According to GGA-PBEsol, Ba4PbO5 in I4/m has a calculated direct gap E_g,dir of 2.527 eV.